Calculated properties

Compound, Symmetry, Case, Method, Remark, Result
(1 0 0)-oriented tetragonal InAl2P2Sb surface, No. 119, film 8.2 angstroms in thickness, DFT (PBEsol), -, γ_surf 0.70 J m-2
Mg4PtPdGe2, -, "(11-20) film, about 9 Å thick, with Hg for the outermost Mg", DFT (PBEsol), -, mean nearest-neighbour (NN) spacing 2.616 Å; separation of the outermost nuclei along the surface normal 7.849 Å; nearest-neighbor distance between a substituted site and the rest of the film 2.804 Å
Ru7Co3, P-6m2, -, r2SCAN meta-GGA, -, density of states within about 0.4 eV of the Fermi energy 0.918 states/eV per atom; spin polarization P close to the Fermi level -11.63 %; highest spin magnetic moment among all atomic sites 1.771 μ_B
RhPt4Cu7, P-3m1, "Au substituting for Cu (site 4 of 4), 14.3% Au", DFT-LDA, -, density of states within about 0.4 eV of the Fermi energy 0.602 states/eV per atom
tetragonal TiNbWAl5, No. 123, "Ge_Al defect (next to 6 Al, 2 Nb, 2 Ti and 2 W), 1-in-20 replacement", DFT (PBEsol), -, energy of substitution 0.40 eV
rhombohedral RbLi2YCl6, No. 148, "V_Cl (q = 0) defect, supercell size: 40 atoms, reference: pure elements", r²SCAN+D3(BJ)-ATM, doubtful: it includes the strain energy of another functional's geometry, energy of formation 4.93 eV
triclinic BiSb7O14, No. 1, -, DFT (PBEsol), doubtful, hole effective mass (harmonic mean over directions) 1.792 m_0
(1 1 0)-oriented tetragonal BeZnS2 surface, No. 122, film 5.4 angstroms in thickness, DFT (PBEsol), -, electron affinity (EA) 3.94 eV
CsCuSe, Cmcm, "(100) surface, 5.4 Å film", DFT-LDA, -, E_vac − E_VBM 2.34 eV
(11-20)-oriented hexagonal ordered SrZnGe0.5Sn0.5 surface, No. 187, film 8.9 angstroms in thickness, r²SCAN+rVV10, -, γ_surf 1.02 J m-2
monoclinic ordered Hf2.5Ti0.5MoN4, No. 10, -, r2SCAN meta-GGA, -, average distance from Ti to its 6 nearest neighbors 2.243 Å; average distance from Hf to its 6 nearest neighbors 2.214 Å
ZrNi2Sn, Fm-3m, -, HSE06 hybrid DFT, doubtful: it includes the strain energy of another functional's geometry, formation energy -0.61 eV atom⁻¹
(1 1 0)-oriented L21 NbNi2Ga surface, -, film 4.2 angstroms in thickness, vdW-DF-cx, -, density of states within about 0.2 eV of the Fermi energy 0.842 states/eV per atom
(10-10)-oriented trigonal MgCd2Se3 surface, No. 164, film 10.3 angstroms in thickness, N12-SX, -, electron affinity (EA) 4.10 eV
(11-20)-oriented rhombohedral BaAuZnIn surface, No. 160, film 6.8 angstroms in thickness, optPBE-vdW, -, calculated band-gap energy 0.00 eV
MgCuSb, P63mc, "(10-10) surface, 3.7 Å film", HSE06 hybrid DFT, -, calculated band-gap energy 0.00 eV
1T-zirconium(IV) selenide, No. 164, -, r²SCAN+D3(BJ), -, cell volume per atom 25.5 Å³/atom
tetragonal LaYAgZn, No. 99, "Ag_i (q = 0) defect, supercell size: 32 atoms, reference: pure elements", HSE06 hybrid DFT, doubtful: it includes the strain energy of another functional's geometry, energy of formation 1.66 eV
A15 Ta3Au, -, -, r²SCAN+SOC, -, density of states within about 0.4 eV of the Fermi energy 1.015 states/eV per atom
orthorhombic Sc2InN3, No. 47, "Cd_In defect, 1-in-4 replacement", HSE06 hybrid DFT, -, calculated largest energy gap near the Fermi level 1.429 eV; calculated occupied-unoccupied gap 0.000 eV
Mg2CdZnO4, Cm, "(010) surface, 8.3 Å film", r2SCAN meta-GGA, -, γ_surf 1.19 J m-2
(0 0 1)-oriented tetragonal Ba2VS4 surface, No. 139, film 15.6 angstroms in thickness, r2SCAN meta-GGA, -, calculated band-gap energy 0.00 eV
ScRuSi, P-62m, "(10-10) surface, 17.8 Å film", DFT (PBEsol), -, γ_surf 2.40 J m-2
rhombohedral Ca4Ag3Ge, No. 166, -, HSE06 hybrid DFT, -, density of states within about 0.4 eV of the Fermi energy 0.370 states/eV per atom
trigonal ZnCo11Al6Si12, No. 157, -, r2SCAN meta-GGA, -, a-axis length 6.813 Å; unit-cell edge length c 9.165 Å
(1 1 0)-oriented cubic MgAuSb surface, No. 216, film 6.8 angstroms in thickness, r2SCAN meta-GGA, -, γ_surf 0.70 J m-2
Nb3Mo3CN5, P3m1, "P substituting for C, 1 in 4", r2SCAN meta-GGA, -, a-axis length 2.965 Å; unit-cell edge length c 16.68 Å; average nearest-neighbor distance at the 6-coordinate dopant site 2.320 Å; relative change in mean atomic volume 1.917 %
trigonal ordered Cd0.875Zn0.125Te, No. 156, -, DFT-LDA, -, calculated largest energy gap near the Fermi level 0.509 eV; calculated occupied-unoccupied gap 0.509 eV
monoclinic Mo2ReSe6, No. 8, "sheet, 2 layers thick", MS-B86bl, -, density of states within about 0.2 eV of the Fermi energy 0.459 states/eV per atom
Hf3Ni2SiGe3, Cm, -, PET-OMat-S (machine-learned potential), -, "Hill-averaged shear modulus GH 57.33 GPa; E_Hill 151.9 GPa; highest phonon frequency at q = 0 for the cell used in the calculation 415.6 1/cm; formation energy referenced to the C2/m phases of Hf3Ni2Si4 and Hf3Ni2Ge4 11.26 meV atom⁻¹; Poisson's ratio νH in the Hill approximation 0.325; speed of sound (longitudinal, polycrystalline) 4.611 km s⁻¹"
orthorhombic ordered MgS0.25Te0.75, No. 31, "Cl_S defect, 1-in-4 replacement", DFT-LDA, doubtful: it includes the strain energy of another functional's geometry, energy of substitution 1.53 eV
cubic MgRhPdGa, No. 216, "Ga_Pd (q = 0) defect, 32-atom host supercell", OFR2, -, density of states within about 0.4 eV of the Fermi energy 0.425 states/eV per atom